Computed values

Within r2SCAN meta-GGA, Sc4GaC2Bi in P-6m2 is found to have a density of states within about 0.2 eV of the Fermi level of 0.284 states/eV per atom.
monoclinic SrYPd2 in Pm, #6 was studied in r2SCAN meta-GGA, where its volume equals 25 Å³/atom.
Within HSE06 hybrid DFT, the (110) surface of bcc Fe in Im-3m (11.8 Å film) (remark: doubtful: it includes the strain energy of another functional's geometry) is found to have a surface energy of 2.2 J/m2. As measured, Fe (Im-3m) has a mean surface energy of 1.95 J/m² (in ultra high vacuum or helium).
Within GGA-PBEsol, the (11-20) surface of Mg2CdZnTe4 in R3m (9.0 Å film) is found to have an ionization energy of 5.6 eV.